| formula | system | method | dipole moment [D] |
|---|---|---|---|
| gaseous Ir(iPr-amd)(C2H4) | name: (N,N'-diisopropylacetamidinato)(ethylene)iridium | ωB97M-V without VV10//ωB97X-D3(BJ) | 3.08 |
| gaseous Ru(N(CH3)2)F4 | - | ωB97X-D3(BJ) | 6.29 |
| gaseous Hf(CH3CH2O)F3 | - | ωB97X-D3(BJ) | 3.23 |
| gaseous NbF5(NCMe) | name: (acetonitrile)pentafluoroniobium | ωB97M-V without VV10//ωB97X-D3(BJ) | 7.99 |
| gaseous Nb(CH3O)3Cl2 | - | ωB97X-D3(BJ) | 2.00 |
| gaseous RuH(OSi(OH)3)(cymene) | cymene: p-cymene | ωB97X-D3(BJ) | 5.68 |
| gaseous Si(CH3)3(OCH2CH3) | - | ωB97X-D3(BJ) | 1.04 |